Calculated properties

Calculations on Sb2SSe2 (R3m) with PET-OMat-S+D3(BJ) (machine-learned potential) (remark: without LO-TO splitting) yield a highest Γ-point phonon frequency of 253 cm^-1.
Calculations on TiMn2Se4 (Cm) with DFT (PBEsol) (remark: without LO-TO splitting) yield a highest Γ-point phonon frequency of 323 cm^-1.